Calculated properties

crystal; space group; method; result; lab value
Zn8Be7AuS16; No. 1; r2SCAN; "density 3.86 g/cm³; energy above competing phases 81 meV/atom; cohesive energy 3.72 eV/atom"; -
NASICON-type NaHf2(AsO4)3; -; r2SCAN+rVV10; "density 4.81 g/cm³; energy above competing phases -21 meV/atom; cohesive energy 5.53 eV/atom"; -
Ni12SiAs3; No. 123; r2SCAN; "density 9.03 g/cm³; energy above competing phases 58 meV/atom; cohesive energy 4.51 eV/atom; states at Fermi level 0.74 per eV per atom"; -
CaCd3O4; No. 65; r2SCAN; "density 6.96 g/cm³; energy above competing phases 3 meV/atom; cohesive energy 3.83 eV/atom"; -
ScMg3; No. 221; r2SCAN; "density 2.14 g/cm³; energy above competing phases -7 meV/atom; cohesive energy 2.32 eV/atom; states at Fermi level 0.97 per eV per atom"; -
ScSe3; Cmcm; r2SCAN+D4; "density 5.54 g/cm³; energy above competing phases 94 meV/atom; states at Fermi level 0.16 per eV per atom"; -
Sr3Al2As4; No. 15; r2SCAN; "density 4.22 g/cm³; energy above competing phases -39 meV/atom; cohesive energy 3.84 eV/atom"; density 4.259 g/cm³ (monoclinic, 200 K, from X-ray cell)
Ti2Pd9Sb; No. 123; r2SCAN; "density 10.66 g/cm³; energy above competing phases 22 meV/atom; cohesive energy 4.63 eV/atom; states at Fermi level 0.40 per eV per atom"; -
AlB2-type CrB2; No. 191; r2SCAN; "density 5.21 g/cm³; energy above competing phases -12 meV/atom; cohesive energy 5.64 eV/atom; states at Fermi level 0.37 per eV per atom"; density 5.22 g/cm³ (pycnometry)
Cu4MnTe4; No. 164; r2SCAN+rVV10; "density 6.83 g/cm³; energy above competing phases 62 meV/atom; cohesive energy 3.46 eV/atom; states at Fermi level 0.37 per eV per atom"; -
CdAlBiTe; No. 160; r2SCAN+rVV10; "density 5.98 g/cm³; energy above competing phases 14 meV/atom; cohesive energy 2.76 eV/atom"; -
Ga3O3(PO4); R3m; r2SCAN+rVV10; "density 4.85 g/cm³; energy above competing phases -7 meV/atom; cohesive energy 5.23 eV/atom"; density 4.807 g/cm³ (single crystal, 293 K, X-ray density, single-crystal XRD)